First-principles data

Compound  Case  Functional  Remark  Result
pristine NiAl (110) facet  surface Ni atom (bonded to 6 Al and 4 Ni, and to S of the adsorbate; 0.1 Å above the adsorbate-free surface's top heavy atom) beside intact adsorbed BuSH, surface coverage 1.08 nm⁻²  PBEsol ΔSCF on r2SCAN+rVV10 geometries  its lab check passed, but had no case like this  core-level Ni 2p3/2 binding energy (from the Fermi level, calibrated to one measured line) 852.78 eV; core-level Ni 2p3/2 binding-energy shift (relative to the substrate's own line) -0.09 eV
bare Pnma-NiSi(010) (shortest cell edge along b)  surface Ni atom (bonded to 4 Si, and to 2 C of the adsorbate; 0.2 Å above the adsorbate-free surface's top heavy atom) beside intact adsorbed pyridine, surface coverage 0.89 nm⁻²  RPBE ΔSCF on r2SCAN+rVV10 geometries  its lab check passed, but had no case like this; the thin slab distorts; the surface is metastable, as it has a lower form; its calibration, in a metal, may not carry over  core-level Ni 2p3/2 binding energy (from the Fermi level, calibrated to one measured line) 853.17 eV